Computed values

When SrCaVTaO6 (Pmmm, No. 47) is calculated with PET-OMat-S (machine-learned potential) (remark: doubtful: the cell and its end members may not have kept one structure), the energy of mixing from Sr2VTaO6 and Ca2VTaO6 in the P4/mmm structure is 0.915 meV/atom.